Calculated properties

[DFT-LDA] fluorite-type TiH2: DOS within ~0.4 eV of E_F = 0.472 states/eV per atom
[AM05] Ni2CoSi6 [Immm], Al_Si (next to 2 Co and 2 Ni), 1 out of 24: DOS within ~0.4 eV of E_F = 0.173 states/eV per atom
[rev-vdW-DF2] Pt2Se3Te [P3m1], I_Se (site 2 of 3), I doping level: 8.33%: DOS within ~0.4 eV of E_F = 0.401 states/eV per atom
[PBE+D3(BJ)] B32 TlNa, In_Tl, In doping level: 12.5%: DOS within ~0.4 eV of E_F = 0.281 states/eV per atom
[vdW-DF-C09] Zr3C2 [R-3c], (0001) surface plane, thickness t = 8.0 Å: DOS within ~0.4 eV of E_F = 0.892 states/eV per atom
[r²SCAN] RbAu4In2 [I4/mcm]: DOS within ~0.4 eV of E_F = 0.317 states/eV per atom
[r²SCAN] bct Sn [I4/mmm], Pb substituting for Sn, 12.5% Pb: DOS within ~0.4 eV of E_F = 0.530 states/eV per atom
[GGA-PBE] WHfN2 [P-6m2], neutral Vac_Hf, 36-atom simulation cell: DOS within ~0.4 eV of E_F = 0.216 states/eV per atom